According to ωB97M(2) with measured sublimation enthalpies, Ru(PF3)5(g) + 15 HCOOH(g) → Ru(s) + 15 CO2(g) + 5 PH3(g) + 15 HF(g) (remark: the same calculation in ωB97M-V missed its lab check) has a change in enthalpy on reaction, ΔH, at 298 K of 7.67 eV.
At the HSE06 on r²SCAN geometries level, an O atom (bonded to 2 In and 1 Ga; 3.24 Å from the defect) at an O vacancy holding one H (charge +1; as H on metal; the missing O was bonded to 2 In and 1 Ga; nearest metals Ga at 1.7 Å, In at 2.1 Å, In at 3.3 Å, In at 3.5 Å and Ga at 3.6 Å) in amorphous indium gallium zinc oxide with an atomic ratio of In:Ga:Zn = 2:3:1 (remark: such values missed their lab check; a learned potential made the glass) shows a C_Q(¹⁷O) of 4.71 MHz.
According to LAK, YCu4In [F-43m] (structure optimized with r2SCAN) (remark: its Fermi surface is small, so slight doping could change this greatly) has a ρ₀λ product (constant mean free path approximation) of 362 ×10⁻¹⁶ Ω m².
According to r2SCAN, an In atom (neighbours O at 2.08, 2.13, 2.14, 2.41 and 2.58 Å; nearest metal Ga at 3.10 Å; 1.93 Å from the defect) with the most spin in its sphere at an O vacancy holding one H (charge 0; as H on metal; the missing O was bonded to 3 In and 1 Ga; nearest metals In at 1.9 Å, Zn at 2.1 Å, In at 2.3 Å, Ga at 3.0 Å and Ga at 3.5 Å) in InGaZnO4 (amorphous, low density, 5.53 g/cm³) (remark: a learned potential made the glass; this form is never the stable one in HSE06) has a site-projected s spin magnetisation (PAW sphere) of 0.122 electrons, a p-orbital spin population in the atom's PAW sphere of 0.063 electrons and a nd↑ − nd↓ in the atom's PAW sphere of 0.003 electrons.
At the LAK on r²SCAN geometries level, an O atom (bonded to 3 In and 1 Ga; 2.36 Å from the defect) at an O vacancy (charge +2; the missing O was bonded to 3 In and 1 Ga; nearest metals Ga at 1.9 Å, In at 2.3 Å, In at 2.5 Å, In at 2.5 Å and In at 3.4 Å) in amorphous In-Ga-O with In:Ga = 3:1 (remark: such values missed their lab check; a learned potential made the glass; includes a lasting rearrangement of the glass) shows a C_Q(¹⁷O) of -2.73 MHz.
At the rev-vdW-DF2 level, the bond-breaking step CH3C(O)O* → CH2C(O)O* + H* on oxygen-precovered iridium (111), 9.7 O nm⁻² (lateral cell area: 1.03 nm²) (remark: this method missed its lab check on clean surfaces' barriers; the layer rearranges into a higher form than its reference, and a lower one may exist; the barrier may be too high, as the path starts above the reactants' lowest state; the search may have missed a lower arrangement of the layer) shows a forward barrier Ea,fwd, referenced to the adsorbed reactant of 1.96 eV and a reverse activation barrier from the separately adsorbed products of 0.69 eV.
At the r2SCAN level, Sc3PbB [Pm-3m] (structure optimized with r2SCAN) shows a ρ₀λ product (constant mean free path approximation) of 69.6 ×10⁻¹⁶ Ω m².
At the ωB97M-V//ωB97X-D3(BJ) level, the gas-phase dissociation TiH3⁺ (rearranged) → TiH2⁺ (rearranged) + H (remark: not checked against measurements) shows a ΔE of dissociation at 0 K of 2.36 eV.
According to transition-state theory on HSE06-D3(BJ)//r²SCAN+rVV10, the reaction N-AlEt2* + NH3 → N-AlEt(NH2)* + C2H6 (co-reactant's ligand exchange; following N-H* + AlEt3 → N-AlEt2* + C2H6; the grafted Al is bonded to one N and two NH2 of the surface) on β-Si3N4(0001) terminated with 6.0 NH2 and 6.0 NH groups per nm² (lateral cell area of 1.50 nm²) (remark: r2SCAN+rVV10 missed its lab check on barriers; a higher saddle may lie on the way; a lower path may exist) has a log10 of the surface reaction rate constant in s⁻¹, starting from the adsorbed state, at 300 °C of -2.6 and a log10 of the surface reaction rate constant in s⁻¹, starting from the adsorbed state, at 400 °C of -0.5.
According to r²SCAN with semicore states, an O atom (bonded to 3 In at 2.05 to 2.15 Å) in a-In2O3 (quenched sample no. 2, free of defects) (remark: such values missed their lab check; a learned potential made the glass) has a C_Q(¹⁷O) of -3.73 MHz.
At the PBE0-D3(BJ) level, the gas-phase reaction As(OEt)3 → AsH(OEt)2 + MeCHO (remark: not checked against measurements) shows an enthalpy of activation at 298 K (one step) of 194.2 kJ/mol and a molar entropy of activation for one step at 298 K and 1 bar of -19 J/(mol K).
At the HSE06 on r²SCAN+rVV10 geometries level, w-AlN:In with In at 16.7% of cation sites, filling adjacent (0001) cation layers successively (stress-free Al40In8N48 supercell, lowest-barrier unconstrained polarization reversal pathway found in 48 f.u.) shows a calculated energy gap (at the transition state) of 3.36 eV.
According to PBEsol, a lone Ir adatom at a square-microfaceted A step on Rh(111) (remark: the adatom is metastable, as it's lower once it enters or rearranges the surface) has a total-energy difference, adatom at the base of the step minus adatom on the terrace of -1.540 eV.
According to scalar-relativistic CCSD(T), a pair of neutral Nb and Cs atoms in vacuum (lowest-energy state found, with respect to the isolated atoms) (remark: not checked against measurements; less sure, as one determinant describes the pair poorly) has a potential energy of interaction with the atoms 2 Å apart of 5.087 eV, a potential energy of interaction with the atoms 2.2 Å apart of 1.876 eV, a potential energy of interaction with the atoms 2.4 Å apart of 0.500 eV and a potential energy of interaction with the atoms 2.8 Å apart of -0.543 eV.
At the HSE06 level, the Si_O defect in alpha-aluminum(III) oxide (remark: a charge may not be stable; the host's gap may be too narrow) shows a (+2/+3) level relative to the valence band maximum of 4.71 eV, a (+2/+3) level's depth below the conduction band minimum of 3.40 eV, a (+1/+2) level relative to the valence band maximum of 4.83 eV, a (+1/+2) level's depth below the conduction band minimum of 3.28 eV, a (0/+1) level relative to the valence band maximum of 4.86 eV and a (0/+1) level's depth below the conduction band minimum of 3.25 eV.
According to PBEsol ΔSCF on r²SCAN geometries, a Mo atom (bonded to 10 Mo at 2.59 to 3.15 Å; in the electrode's outer plane) in a stack of amorphous SiO2 capacitor with Mo(110) electrodes and 1.8 excess O atoms per nm² (remark: atoms' shifts narrowly missed their lab check; one small model of the interface; the stack has a lower, rebuilt form) has a Fermi-level-referenced Mo 3d5/2 binding energy (calibrated with one measured line) of 227.89 eV, a ΔBE (Mo 3d, vs. electrode-interior mean) of -0.24 eV, a Mo 3d XPS shift (initial-state part, referenced to the average peak position inside the electrode) of -0.12 eV and a total minus initial-state Mo 3d core-level shift, both referenced to the mean line inside the electrode of -0.12 eV.
According to LDA, polar orthorhombic (Pca21) ZrO2 with Ge on 6.25% of the cation sites (clamped to the polar phase's (001) plane at +2% biaxial strain, in its own lowest orientation, one quasi-random Zr30Ge2O64 cell) (remark: not checked against measurements) has a shortest pseudocubic lattice parameter of 4.933 Å, an intermediate edge length of the pseudocubic cell of 5.098 Å and a longest edge of the pseudocubic cell of 5.333 Å.
At the rev-vdW-DF2 level, RuF4* dissociation into RuF3* and F* on Al-terminated RuAl(100) with 7.4 preadsorbed C atoms per nm² (lateral cell area: 1.07 nm²) (remark: the layer has a lower arrangement that the search missed; the surface itself rearranges; the layer rearranges into a lower form than its reference; the search may have missed a lower arrangement of the layer; further bonds break past the saddle) shows a length of the breaking Ru-F bond in the transition state of 2.74 Å, an abs(ν_imag) at the TS, rigid slab of 183 cm⁻¹ and a net adsorbate charge at the transition state from Bader analysis of -3.20 e.
According to CCSD(T)//ωB97X-D3(BJ), dissociative electron ionisation of an isolated BH2(OH) molecule into BH(OH)⁺, atomic hydrogen and 2 outgoing electrons (remark: not checked against measurements) has a thermochemical threshold at 0 K of 11.38 eV.
According to scalar-relativistic MP2, an isolated pair of neutral Zr and Cd atoms (lowest electronic state found, relative to the separate atoms) (remark: not checked against measurements) has a potential energy of interaction with the atoms 1.6 Å apart of 19.78 eV, a potential energy of interaction with the atoms 1.8 Å apart of 9.471 eV, a potential energy of interaction with the atoms 2 Å apart of 4.417 eV, a potential energy of interaction with the atoms 2.2 Å apart of 1.885 eV, a potential energy of interaction with the atoms 2.4 Å apart of 0.669 eV and a potential energy of interaction with the atoms 2.6 Å apart of 0.142 eV.
At the r2SCAN level, Re at the coincidence boundary between Mo (110) and Ru (0001) (ground-state site, 1 solute atom / 1.05 nm², 15:16 surface-cell match, in-plane rotation 24.7°, strain in Ru 3% and 0.9%) (remark: an idealized interface, with no sites tried inside the Ru) shows a minimum Re-Ru distance from the solute of 2.62 Å, a minimum Re-Mo distance from the solute of 2.64 Å, a Bader charge on the Re solute atom of -0.53 e and a Voronoi volume VV of solute Re of 15.2 Å^3.
At the r²SCAN-D4//ωB97X-D3(BJ) level, the dissociative (e,2e) reaction of gas-phase RhI(CO)3 leading to neutral Rh(CO)3 and the I⁺ ion (remark: not checked against measurements; includes a large, rough spin-orbit shift) shows a thermochemical threshold at 0 K of 13.08 eV.
At the rev-vdW-DF2 level, Al(CH3)ClF adsorbed on Al/Rh-terminated RhAl(110) (remark: this method missed its lab check on binding energies; some starts fell apart, so it may be short-lived) shows a harmonic free energy of adsorption at 10 Pa and 200 °C of -0.54 eV, a harmonic free energy of adsorption at 10 Pa and 300 °C of -0.26 eV and a harmonic free energy of adsorption at 10 Pa and 400 °C of 0.00 eV.
According to r²SCAN+rVV10, Ru(EtCp)2 adsorbed on amorphous HfO2 with 6.7 OH per nm² (coverage 0.84 per nm², intact) (remark: one small patch, and a learned potential made the glass) has a sum of the net atomic Bader charges over the adsorbate of 0.02 e and a change in vacuum level on adsorption of -0.07 eV.